| Compound | Case | Theory | Nearest-neighbour C_ads–Sc_surf distance [Å] | max. Sc-C bond length (adsorbate) [Å] | Maximum C-C bond length within the adsorbate [Å] |
|---|---|---|---|---|---|
| ScCp3 adsorbed on Al/Sc-terminated Al3Sc(111) precovered with 2.5 CH3CH(CH2)CH3 per nm² | A = 2.03 nm² | rev-vdW-DF2 | 2.50 | 2.59 | 1.45 |